Simulation summary

gas-phase dissociative electron attachment e⁻ + Ca(allyl)2 → Ca(allyl) + allyl⁻ by B2GP-PLYP-D3(BJ)//ωB97X-D3(BJ) (remark: not checked against measurements) → minimum energy thermochemically required for the reaction at 0 K 2.04 eV
loss of PF3 from Mo(PF3)3 to give Mo(PF3)2 in the gas phase by PBE0-D3(BJ)//ωB97X-D3(BJ) (remark: not checked against measurements; a ground state's spin is unsure) → 0 K bond dissociation energy 2.72 eV
orthorhombic NiSi (space group Pnma), diffusion of interstitial sulfur, at the energy minimum S displaces one Ni atom and sits on its lattice site by RPBE on rescaled r²SCAN geometries (remark: not checked against measurements; the small cell strains the saddle, raising its energy; the barrier within one plane is at rougher settings; an unconverged hop may be higher; a lower path may have been missed) → migration energy Em within the (100) plane excluding ZPE 1.30 eV, energy barrier to diffusion parallel to the (100) plane with zero-point vibrational energy from r2SCAN 1.30 eV
Ti adatom on free-standing penta-PdSe2 monolayer by r²SCAN+rVV10+SOC (remark: such values missed their lab check) → charge-state transition level (0/+) referenced to the VBM 0.08 eV, charge-state transition level (0/+) under the CBM 1.53 eV, absolute (+1/0) transition level (vacuum level = 0) -5.53 eV, charge-state transition level (-/0) referenced to the VBM 1.29 eV, charge-state transition level (-/0) under the CBM 0.32 eV, absolute (0/-1) transition level (vacuum level = 0) -4.32 eV
intermediate minimum on the reaction profile for Ge–Si scission by the F⁻ anion in the water-solvated SiGe model cluster Ge(GeH3)(SiH3)(OH)-SiH3, 3 further explicit waters, etchant at 1 mol/L, direct path with no adduct; at this point: with the bond broken and a new group on the center by B3LYP-D4/C-PCM → distance between the central Ge and the leaving Si 3.664 Å, Ge-F bond length (entering group) 1.847 Å, entering group–reaction centre–leaving group bond angle 158 deg
PSG with a cation fraction P/(P + Si) of 1/9 (model Si32P4O74), reaction Si-O + HBr → Si-Br + H-O of one molecule with one Si-O bond, single reaction site picked for a low TS: breaking bond 1.63 Å, first shell of attacked Si 4 O, first shell of leaving O 2 Si, angle at leaving atom 127° by r²SCAN+rVV10 (remark: the glass is a bond-switching model; rough, as the saddle's unstable mode wasn't resolved) → zero-point vibrational energy (ZPVE) correction to the saddle-point energy relative to the free molecule and the gas-free glass 0.07 eV
S_Ge in free-standing puckered monolayer GeS by r²SCAN+rVV10 (remark: the same atoms are lower as another defect; not checked against measurements) → formation energy when neutral (from α-S and diamond-structure Ge) 1.57 eV, neutral-state formation energy at the Ge-rich chemical potential limit 1.90 eV, neutral-state formation energy at the S-rich chemical potential limit 1.25 eV
Si–N bond cleavage by H2O in the hydrogen-rich nitride or polysilazane cluster model SiH3-NHSiH3 in aqueous solution, associative pathway in pure water, 3 extra explicit H2O by PBE0-D3(BJ)/SMD//B3LYP-D4 (remark: this method missed its lab check; ωB97M-V's Si-N barriers are far below those from measured etch rates) → Gibbs energy of activation at 25 °C taken as the largest increase from the reactants or any preceding minimum 90.0 kJ mol⁻¹, common logarithm of the transition-state theory (TST) rate per bond per second in pure water at 25 °C -3.0
gas-phase dissociative ionization e⁻ + Ni(CO)3(py) → Ni(CO)2(py)⁺ + CO + 2 e⁻, py: pyridine by B2GP-PLYP-D3(BJ)//ωB97X-D3(BJ) (remark: not checked against measurements; the double hybrid and the other functionals disagree) → minimum energy thermochemically required for the reaction at 0 K 9.54 eV
Q³ α-cristobalite SiO2(101) surface (4.9 SiOH nm⁻²), band of the Si-O stretch of OH bonded to Hf and Si (mixed with the motion of the slab's own bonds; one mode per cell) at the reacting site after the step Hf-O-H* + SiH3(NiPr2) → Hf-O-SiH3* + HNiPr2 (earlier: HfCl4 binds at O-H and loses Cl as HCl, then H2O replaces the grafted group's Cl with OH, releasing HCl (three times)), A_cell = 1.6 nm² by r²SCAN+rVV10 (remark: such values missed their lab check in r2SCAN+rVV10; the product may have lower forms) → harmonic wavenumber 852 cm-1, harmonic freq. (deuterated, H → D) 858 cm-1
gaseous FeBr(CO)3⁻, anion of: bromotricarbonyliron by ωB97M-V//ωB97X-D3(BJ) → multiplicity of the electronic ground state 3
polar orthorhombic (Pca21) Hf0.5Zr0.5O2 with Mg on 3.12% of the cation sites and compensating vacancies on 1.56% of the O sites, (111) film at +3% biaxial strain, one quasi-random Zr16Hf15MgO63 cell, single domain, axis 1 the long one and 3 along the polarization as counted from fluorite by r²SCAN (remark: not checked against measurements) → C44 67 GPa, C55 26 GPa, C66 78 GPa